Simulation summary

bare Cu(111), Cl atom (in Cl5Si2; bonded to Si; Cl-Si 2.12 Å; one of 3 alike) of reacted Si2Cl6 (split into Cl5Si2 (on Cu) and Cl (on Cu)), coverage 1.14 per nm² | RPBE ΔSCF on r2SCAN+rVV10 geometries (remark: its lab check passed, but had no case like this; other products may be lower) | Fermi-referenced Cl 2p3/2 XPS binding energy calibrated to a single measured peak: 198.92 eV
pristine RuAl(110), Cl atom (bonded to Al) of intact adsorbed AlCl3, adsorbate coverage of 1.00 per nm² | r2SCAN ΔSCF on r2SCAN+rVV10 geometries (remark: its lab check passed, but had no case like this; at best metastable, as a reacted form is lower) | Fermi-referenced Cl 2p3/2 XPS binding energy calibrated to a single measured peak: 198.53 eV
clean (110) surface of tungsten, Cl atom (bonded to 3 W of the surface) of reacted MoO2Cl2 (split into ClMoO2 (on W) and Cl (on W)), adsorbate coverage of 0.88 per nm² | PBEsol ΔSCF on r2SCAN+rVV10 geometries (remark: its lab check passed, but had no case like this; other products may be lower) | Fermi-referenced Cl 2p3/2 XPS binding energy calibrated to a single measured peak: 199.61 eV
am-InGaZnO$_4$ with a surface OH concentration of 6.9 per nm², Cl atom (bonded to Ga of the surface) of reacted MoO2Cl2 (split into ClMoO2 (on O) and Cl (on Ga)), adsorbate coverage of 0.86 per nm² | r2SCAN ΔSCF on r2SCAN+rVV10 geometries (remark: its lab check passed, but had no case like this; one small patch, and a learned potential made the glass; the surface is metastable, as it has a lower form; other products may be lower) | binding energy E$_b$ of the chlorine 2p3/2 level with respect to the vacuum level of the surface without adsorbates (calibrated to one measured line): 203.51 eV
clean NiSi(010) (Pnma setting, b the shortest axis), Cl atom (bonded to Si of the surface; one of 3 alike) of reacted InCl3 (split into In (on Ni) and 3 × Cl (on Si)), adsorbate coverage of 0.89 per nm² | r2SCAN ΔSCF on r2SCAN+rVV10 geometries (remark: its lab check passed, but had no case like this; the thin slab distorts; the surface is metastable, as it has a lower form; other products may be lower) | Fermi-referenced Cl 2p3/2 XPS binding energy calibrated to a single measured peak: 198.87 eV
O(2×2)/Ru(0001) surface with hcp-site O at 1/4 ML coverage, Cl atom (bonded to B, and to 2 Ru of the surface) of intact adsorbed BCl3, adsorbate coverage of 0.99 per nm² | RPBE ΔSCF on r2SCAN+rVV10 geometries (remark: its lab check passed, but had no case like this; at best metastable, as a reacted form is lower) | Fermi-referenced Cl 2p3/2 XPS binding energy calibrated to a single measured peak: 199.10 eV
clean (111) surface of iridium, Cl atom (in Cl2Ti; bonded to Ti) of the adsorbed product of the step TiCl3* → TiCl2* + Cl* (earlier: TiCl4 dissociates at its bond to Cl), adsorbate coverage of 0.98 per nm² | PBEsol ΔSCF on r2SCAN+rVV10 geometries (remark: its lab check passed, but had no case like this; the product may have lower forms) | Fermi-referenced Cl 2p3/2 XPS binding energy calibrated to a single measured peak: 198.05 eV
hydroxylated wz-ZnO(0001) (5.6 μ-OH nm⁻²), Cl atom (in Cl3Hf; bonded to Hf, and to Zn of the surface; one of 2 alike) of the adsorbed product of the step O-H* + HfCl4 → O-HfCl3* + HCl, adsorbate coverage of 0.92 per nm² | r2SCAN ΔSCF on r2SCAN+rVV10 geometries (remark: its lab check passed, but had no case like this; the slab has an unscreened polarization field; the slab's own field lowers the top's lines by roughly 0.2 eV against the substrate's; the product may have lower forms) | binding energy E$_b$ of the chlorine 2p3/2 level with respect to the vacuum level of the surface without adsorbates (calibrated to one measured line): 201.97 eV